First-principles data

polar orthorhombic ZrO₂ (space group 29) with cation-site Cr at 12.5% and compensating O vacancies on 3.12% of the O sublattice, cell relaxed to zero stress, single Zr₂₈Cr₄O₆₂ SQS, all units switched together via the tetragonal structure / DFT (LDA) (remark: the same calculation in r2SCAN+rVV10 missed its lab check; the tetragonal structure is distorted; real films switch at far lower fields) / intrinsic coercive field from the path's steepest slope (forward): 30.6 MV/cm / intrinsic coercive field from the path's steepest slope (backward): 22.6 MV/cm